DFT results

r2SCAN on r2SCAN+rVV10 geometries run on unpassivated silicon (100) in the p(2×2) tilted-dimer structure, C atom (in C5H7O; bonded to H and 2 C) of reacted acetylacetone (enol) (split into C5H7O (on Si) and OH (on Si)), surface concentration Γ = 0.85 nm⁻² (remark: other products may be lower; less sure, as electrons probably drifted into a level that the hole pulls down) finished: QTAIM charge of C in the presence of the core hole, including the hole's charge = -1.22 e, adsorbate's uptake of Bader electrons in response to core ionisation (overstates the charge transfer) = 0.59
ωB97M-V//ωB97X-D3(BJ) run on gas-phase electron-impact dissociative ionization FeI(CO) + e⁻ → I⁺ + Fe(CO) + 2e⁻ (remark: not checked against measurements; includes a large, rough spin-orbit shift; a ground state's spin is unsure) finished: reaction threshold energy from thermochemistry at 0 K = 14.06 eV